With PBEsol, we obtain for Ga₂InAs₂Sb in P3m1 (remark: doubtful: differences from other cells or methods may come from unequal k-meshes, smearings or other settings) a bulk modulus B0 of 58 GPa. Calculations on BaScAgTe₃ in Cmcm with PET-OMAD-S (machine-learned potential) yield a bulk modulus B0 of 39 GPa. Calculations on NaBiTi₂O₆ in P4mm with HSE06 yield a bulk modulus B0 of 67 GPa. Calculations on C₆H₁₂Bi₂O₈ in P-1 with MACE-MPA-0+D3(BJ) (machine-learned potential) (remark: doubtful: it relaxed to a cell whose proportions differ from the given one's by over 8%) yield a bulk modulus B0 of 14 GPa. Calculations on Mn₂AlAu in P4/mmm with PET-OMat-S (machine-learned potential) yield a bulk modulus B0 of 130 GPa. With MACE-MPA-0 (machine-learned potential), we obtain for AgIn₆Sn in P4/mmm a bulk modulus B0 of 39 GPa. With r²SCAN, we obtain for Mo₂CrNbN₄ in P-3m1 a bulk modulus B0 of 353 GPa. With PET-MAD-S 1.6 (machine-learned potential), we obtain for SrLa₂Al₂Ge₄ in P-1 (P-1 order) a bulk modulus B0 of 61 GPa. With SevenNet-l3i5 (machine-learned potential), we obtain for Cu₂MnSnS₄ in Aem2 a bulk modulus B0 of 64 GPa. Calculations on FeCo₆Ge in P-6m2 with LDA yield a bulk modulus B0 of 234 GPa. Calculations on LuAuAg in I4mm with r²SCAN yield a bulk modulus B0 of 106 GPa. Calculations on Ni₃CoInBi in P-6m2 with PET-OMat-S (machine-learned potential) yield a bulk modulus B0 of 130 GPa. Calculations on HgCd2Te3 in Cm (on the lattice of HgZn2Te3) with PET-OMAD-S (machine-learned potential) (remark: doubtful: this method may have relaxed the cell to another structure than the given one) yield a bulk modulus B0 of 39 GPa. With PET-OMat-S (machine-learned potential), we obtain for MgAl₃ in I4/mmm (on the lattice of VAl3) a bulk modulus B0 of 131 GPa. With MACE-MPA-0 (machine-learned potential), we obtain for Co₂Ni₂Cu₃ in Imm2 a bulk modulus B0 of 167 GPa. With SevenNet-l3i5 (machine-learned potential), we obtain for Pt₂Cu₇ in P-31m a bulk modulus B0 of 191 GPa.